{"compound": "(20-21) symmetric tilt grain boundary about the [1-210] axis in hcp Os", "method": "r2SCAN meta-GGA", "minimum Os–Os separation [Å]": 2.41}
{"compound": "Al(C2H5)Br2(ads) → Al(C2H5)Br(ads) + Br(ads) on Al-terminated Al3Ti(110)", "method": "harmonic transition-state theory on r2SCAN+rVV10//rev-vdW-DF2", "remark": "the same calculation in rev-vdW-DF2 missed its lab check on barriers", "decadic logarithm of the forward rate coefficient in s⁻¹ at 200 °C": 11.3, "decadic logarithm of the forward rate coefficient in s⁻¹ at 300 °C": 11.5, "decadic logarithm of the forward rate coefficient in s⁻¹ at 400 °C": 11.7, "log10(k_rev/s⁻¹) at 300 °C, per site at unit coverages": 12.1, "log10 γ at 300 °C, γ = reaction probability per gas-surface collision": 0.0}
{"compound": "the reaction IrCp(CO)2(g) + 4 AlH(CH3)2(g) → IrAl(s) + AlCp(g) + 2 Al(CH3)3(g) + 2 CO(g) + H2(g) + 2 CH4(g)", "method": "rev-vdW-DF2", "remark": "this method missed its lab check, putting depositions too far uphill", "electronic energy of reaction [eV]": -3.10, "Gibbs free energy change at 200 °C for gaseous reactants and products each at 1 bar [eV]": -4.31, "Gibbs free energy change at 300 °C for gaseous reactants and products each at 1 bar [eV]": -4.58, "Gibbs free energy change at 400 °C for gaseous reactants and products each at 1 bar [eV]": -4.85}
{"compound": "the 180° domain wall on (110) in polar orthorhombic (Pca21) HfO2", "system": "with the tetragonal pattern kept and the polar layers shifted by half a cell", "method": "r2SCAN+rVV10", "remark": "not checked against measurements", "calculated VBM–CBM gap (of a single domain, on the supercell's k-mesh) [eV]": 4.99, "calculated VBM–CBM gap (with the walls, on the supercell's k-mesh) [eV]": 4.98, "valence band edge relative to the single-domain value [eV]": 0.04, "conduction band edge energy referenced to the single-domain conduction band edge [eV]": 0.03}
{"compound": "bare Cu(111) surface", "system": "Al atom (in Al2Cl5; bonded to 3 Cl, and to 3 Cu of the surface; one of 2 alike) of reacted Al2Cl6 (split into Al2Cl5 (on Cu) and Cl (on Cu)), surface concentration Γ = 1.14 nm⁻²", "method": "RPBE ΔSCF on r2SCAN+rVV10 geometries", "remark": "not checked against measurements; other products may be lower", "Al 2p3/2 binding energy shift relative to Al bonded to 4 Cl in gas-phase Al2Cl6, with the work function of the adsorbate-free surface added [eV]": -3.67}
{"compound": "amorphous ternary oxide containing indium and gallium in a mole ratio of 3 to 1", "system": "O atom (neighbours Ga at 1.81 Å (which has 4 O), In at 2.06 Å (5 O), In at 2.37 Å (6 O); 2.35 Å from the defect) at interstitial H (charge -1; as H on metal; nearest metals In at 1.8 Å, In at 2.0 Å, Ga at 2.8 Å, In at 3.0 Å and Ga at 3.1 Å)", "method": "r2SCAN meta-GGA", "remark": "not checked against measurements; a learned potential made the glass; usually not the lowest form at this charge; without the cell's charged background, about 0.2 eV higher per unit of positive charge; with the core hole its sign may differ", "initial-state ΔBE(O 1s) vs. the O mean in the defect-free film [eV]": -0.59, "initial-state contribution to the O 1s binding energy shift, referenced to the same atom with no defect present [eV]": -0.40}
{"compound": "O-doped wurtzite AlN with O on 6.25% of anion sites and charge-compensating vacancies on 2.08% of cation sites", "system": "(0001) film, ε_biaxial = 0%, Al47N45O3 per cell", "method": "r2SCAN meta-GGA", "remark": "the same calculation in r2SCAN+rVV10 missed its lab check", "kt2 (electromechanical coupling) [%]": 6.4}
{"compound": "SiMe4 adsorbed on β-Si3N4(0001) with 6.0 F and 6.0 NH per nm²", "system": "coverage 0.67 per nm², intact", "method": "ωB97M-V//r2SCAN+rVV10", "remark": "not checked against measurements", "adsorption energy, defined as E(adsorbate/surface) − E(surface) − E(free adsorbate) [eV]": -0.40}
{"compound": "OH-terminated amorphous Al2O3 (7.2 OH nm⁻²)", "system": "reaction O-H* + Hf(NO3)4 → O-Hf(NO3)3* + HNO3, cell footprint 1.11 nm², gas pressure set to 10 Pa", "method": "transition-state theory on optB88-vdW//r2SCAN+rVV10", "remark": "r2SCAN+rVV10 missed its lab check on sticking probabilities; includes a surface proton's move; one patch of a glass that a learned potential made; other bonds change too; the slab has a lower form", "log10(net TOF / s⁻¹) at 150 °C, without competing reactions": 1.1, "log10(net TOF / s⁻¹) at 250 °C, without competing reactions": 3.6, "log10(net TOF / s⁻¹) at 350 °C, without competing reactions": 4.0, "log10(net TOF / s⁻¹) at 450 °C, without competing reactions": 4.0}
{"compound": "amorphous Hf2Si2O5N2", "system": "reaction Si-N + HF → Si-F + H-N of one molecule with one Si-N bond, at one 1.7 Å bond picked as typical, with the attacked Si bonded to 2 O and 2 N, and the leaving N to 3 Si at angles of 122° and 123° to the bond, in the product", "method": "r2SCAN+rVV10", "remark": "a learned potential made the glass; the attacked bond doesn't fully break", "Si(attacked)–N(leaving) distance [Å]": 1.84, "interatomic distance from the attacked Si center to the F of the reacting molecule [Å]": 1.69, "F–H distance (F from the molecule, H the transferred atom) [Å]": 3.40, "distance d(N–H) between the leaving and transferred atoms [Å]": 1.03}
{"compound": "ordered In0.125Al0.875N", "space_group": "Cm", "system": "interstitial C atom, chemically ordered alloy", "method": "HSE06 hybrid DFT", "remark": "a lower state may be missing; this method missed its lab check on levels", "ZPL of the conduction-band-to-defect transition (initial charge state +2) [eV]": 2.56, "reorganization energy for electron capture by the q = +2 defect [eV]": 1.52, "mean energy of the phonons coupled to electron capture by a center of charge +2 [meV]": 115, "classical activation energy for non-radiative electron capture by a centre of charge +2 [eV]": 0.18, "vertical emission energy for radiative electron capture by the +2 state [eV]": 1.03, "emission bandwidth at 300 K for electron capture by a center of charge +2 [eV]": 1.00}
{"compound": "PH3 adsorbed on θ-TaN(0001), with a full layer of NH in the places of the next N", "system": "coverage 1.12 per nm², intact", "method": "r2SCAN+rVV10", "remark": "an idealized termination", "net atoms-in-molecules (Bader) charge on the adsorbate [e]": 0.00, "work function change upon adsorption [eV]": 0.00}
{"compound": "dissociation of adsorbed CH3CH2OH into adsorbed CH3CHOH and H on CO-precovered Rh(111) (9.9 CO per nm²)", "system": "A = 1.01 nm²", "method": "optB88-vdW//rev-vdW-DF2", "remark": "not checked against measurements; includes a transfer of charge that depends on the cell, and is probably overstated", "ΔE_r (each adsorbed species calculated separately) [eV]": 0.07}
{"compound": "gas-phase Mo(CO)5···Si(OH)(CH3)(OSiH3)2 prereaction complex leading to MoH(OSi(CH3)(OSiH3)2)(CO)5", "system": "singlet; second reactant: a molecular model of a silanol beside a methyl; surface modeled: a low-k organosilicate", "method": "ωB97X-D3(BJ)", "distance between the H and O atoms whose bond is broken in the reaction [Å]": 0.96, "Mayer bond order of the H–O bond broken in the reaction": 0.91, "d(Mo–H) for the bond formed by the reaction [Å]": 2.85, "Mayer bond order (MBO) of the Mo–H bond created during the reaction": 0.02, "d(Mo–O) for the bond formed by the reaction [Å]": 2.34, "Mayer bond order (MBO) of the Mo–O bond created during the reaction": 0.19}
{"compound": "hydroxylated m-ZrO2(001) with 7.5 bridging OH groups per nm²", "system": "reaction O-H* + ZrCp(NMe2)3 → O-Zr(C5H5)(NMe2)2* + HNMe2 (first ligand exchange), surface supercell of 1.07 nm²", "method": "r2SCAN+rVV10", "TS distance between the H and N atoms that become bonded [Å]": 1.31, "TS distance between the Zr and O atoms that become bonded [Å]": 2.13, "d(O–H) at the TS (bond cleaved) [Å]": 1.20, "d(Zr–N) at the TS (bond cleaved) [Å]": 2.24, "ν_i(TS), lower bound [cm⁻¹]": 840}
{"compound": "reaction CF3OCH3(g) + e⁻ → CF3⁻(g) + OCH3(g)", "system": "parent molecule: methyl trifluoromethyl ether", "method": "PBE0-D3(BJ)//ωB97X-D3(BJ)", "remark": "not checked against measurements", "thermochemical threshold at 0 K [eV]": 2.71}
{"compound": "free pair of neutral titanium and iron atoms", "system": "unrestricted formalism, lowest electronic state obtained", "method": "scalar-relativistic Hartree-Fock", "remark": "unlike r2SCAN's", "number of spin-up minus spin-down electrons with the atoms 0.45 Å apart": 4}
{"compound": "4H-SiC", "system": "Si-site Er, 4H polytype, quasicubic silicon site, -1 charge state, defect density 1 × 10²⁰ cm⁻³, without phonon-electron scattering", "method": "HSE06 (partly with r2SCAN force constants) + T-matrix and Boltzmann transport", "remark": "the same calculation in r2SCAN missed its lab check on dopants that give free carriers; the defect's scattering is probably a little low; from a small supercell, whose images affect the defect strongly", "mean phonon relaxation rate due to defect scattering at 2 THz [ns⁻¹]": 7.8, "mean phonon relaxation rate due to defect scattering at 3 THz [ns⁻¹]": 1100, "mean phonon relaxation rate due to defect scattering at 4 THz [ns⁻¹]": 120, "mean phonon relaxation rate due to defect scattering at 6 THz [ns⁻¹]": 65, "mean phonon relaxation rate due to defect scattering at 8 THz [ns⁻¹]": 85, "mean phonon relaxation rate due to defect scattering at 12 THz [ns⁻¹]": 86}
{"compound": "clean MgO(100)", "system": "Zr atom (bonded to 4 N, and to O of the surface) of intact adsorbed Zr(NEtMe)4, surface concentration Γ = 0.71 nm⁻²", "method": "r2SCAN+rVV10", "shortest Zr–N bond length [Å]": 2.12, "longest Zr–N bond length [Å]": 2.18, "Zr–O(surf) bond length [Å]": 2.28, "height along the surface normal, measured from the adsorbate-free slab's topmost heavy atom [Å]": 2.6}
{"compound": "hydroxylated α-cristobalite SiO2(101) (single silanols, 4.9 OH/nm²)", "system": "C atom (bonded to 3 H and N; one of 2 alike) of intact adsorbed AlH3(NEtMe2), surface concentration Γ = 0.61 nm⁻²", "method": "r2SCAN+rVV10", "shortest C–H bond length [Å]": 1.09, "longest C–H bond length [Å]": 1.10, "length of the C–N bond [Å]": 1.47, "height along the surface normal, measured from the adsorbate-free slab's topmost heavy atom [Å]": 3.6}
{"compound": "amorphous oxide with a metal composition of In:Ga:Zn = 2:2:1", "system": "Ga atom (bonded to 4 O; 2.29 Å from the defect) at interstitial H (charge -1; as a hydroxyl; nearest metals Ga at 2.3 Å, In at 2.6 Å, In at 2.7 Å, Ga at 2.7 Å and In at 2.9 Å)", "method": "r2SCAN meta-GGA", "remark": "such values missed their lab check; a learned potential made the glass; the structure isn't a minimum in HSE06; metals trap two of the electrons, and in HSE06 such forms are almost never as stable as charge +1", "⁷¹Ga NMR quadrupolar coupling parameter C_Q [MHz]": -8.5, "quadrupolar asymmetry": 0.86}
{"compound": "cyclopentadienyl (Cp) adlayer on Ni(111)", "system": "A = 0.85 nm²", "method": "optB88-vdW//rev-vdW-DF2", "remark": "not checked against measurements; at best metastable in rev-vdW-DF2; a forced packing, past saturation", "mean energy of formation per adsorbate from CH4(g) and H2(g) at 4.7 per nm² [eV]": 5.52}
{"compound": "EtCp adsorbed on Co(0001)", "method": "RPBE//rev-vdW-DF2", "remark": "the same calculation in rev-vdW-DF2 missed its lab check", "reaction energy of formation from gaseous CH4 and gaseous H2 [eV]": 7.89}
{"compound": "(0001) GaN capped with Al2SiO5", "system": "Al atom (bonded to 4 O at 1.70 to 1.82 Å; 3.0 Å into the amorphous Al2SiO5 from the interface at the Ga face (0001) of GaN) in a stack", "method": "HSE06 ΔSCF", "remark": "atoms' shifts narrowly missed their lab check; one small model of the interface; the frozen core made Al's shifts 12% off in test molecules", "Al 2p core-level shift with respect to the mean binding energy in the a-Al2SiO5 interior [eV]": -1.19}
{"compound": "the gas-phase reaction MoCl5 + cyclo[NHSiH2NHSiH2] → Mo(NHSiH2NHSiH2Cl)Cl4", "system": "second reactant: a molecular model of a silazane ring of two Si; surface modeled: silicon nitride", "method": "PBE0-D3(BJ)//ωB97X-D3(BJ)", "remark": "not checked against measurements; a structure keeps a stray imaginary mode", "activation enthalpy at 298 K relative to the separated reactants on the doublet surface [kJ/mol]": -59.5}
{"compound": "hcp Ru(11-20) dosed at random with O to 3.8 atoms/nm² and then annealed", "system": "average of 2 samples, 80 Å² surface supercell", "method": "r2SCAN meta-GGA", "average interfacial Ru-O bond length (added atoms to substrate) [Å]": 1.88}
{"compound": "gas-phase dissociative ionization e⁻ + AlMe3(OMe2) → AlMe3⁺ + Me2O + 2 e⁻", "method": "r2SCAN-D4//ωB97X-D3(BJ)", "remark": "not checked against measurements", "thermochemical threshold at 0 K [eV]": 9.50}
{"compound": "OH⁻-mediated Si–Ge bond scission in the SiGe model cluster SiH2(OH)-GeH3 in water", "system": "3 extra explicit H2O, [etchant] = 1 M, associative pathway", "method": "r2SCAN-D4/SMD//B3LYP-D4", "remark": "this method missed its lab check; in ωB97M-V/SMD it lies below a neighboring minimum, so is no barrier from that side", "Gibbs free energy change ΔG on going from the separated reactants to the second TS (Si–Ge scission) at 25 °C [kJ/mol]": 4.8}
{"compound": "zinc-blende AlAs", "space_group": "F-43m", "system": "C on As's site, charge -1, no free-carrier scattering, 1e20 defects/cm³", "method": "HSE06 (partly with r2SCAN force constants) + T-matrix and Boltzmann transport", "remark": "the same calculation in r2SCAN missed its lab check on dopants that give free carriers; the defect's scattering is probably a little low", "lattice thermal conductivity at 300 K with a boundary scattering length of 20 nm [W m-1 K-1]": 6.88, "lattice thermal conductivity at 300 K with a boundary scattering length of 100 nm [W m-1 K-1]": 15.0, "lattice thermal conductivity at 300 K with a boundary scattering length of 1000 nm [W m-1 K-1]": 30.7}
{"compound": "the reaction HN(CH3)2* → N(CH3)2* + H* on Si-terminated tetragonal MoSi2(112) precovered with 2.4 N(CH3)2 per nm²", "system": "1.24 nm² cell", "method": "rev-vdW-DF2", "remark": "this method missed its lab check on clean surfaces' barriers", "activation energy from the adsorbed reactant [eV]": 1.09, "reverse reaction barrier with respect to separately adsorbed products [eV]": 1.25, "change in apparent activation energy relative to the clean surface, both measured from the gas phase [eV]": 0.19}
{"compound": "amorphous oxide with a metal composition of In:Ga:Zn = 4:2:3", "system": "O atom (bonded to 2 In and 2 Zn; 3.60 Å from the defect) at an O vacancy (charge 0; the missing O was bonded to 1 In, 1 Ga and 1 Zn; nearest metals Ga at 1.5 Å, In at 1.7 Å, Zn at 2.3 Å, In at 3.2 Å and Zn at 3.4 Å)", "method": "LAK on r2SCAN geometries", "remark": "such values missed their lab check; a learned potential made the glass", "¹⁷O quadrupolar coupling constant C_Q [MHz]": 2.28}
{"compound": "Al(Me-amd)Cl2/RhAl(110) (Al/Rh termination)", "system": "Me-amd: N,N'-dimethylacetamidinate", "method": "detailed balance with unit sticking on optB88-vdW//rev-vdW-DF2", "remark": "the same calculation in rev-vdW-DF2 missed its lab check on binding energies", "log10(k_des/s⁻¹) at 200 °C": 1.5, "log10(k_des/s⁻¹) at 300 °C": 4.8, "log10(k_des/s⁻¹) at 400 °C": 7.1}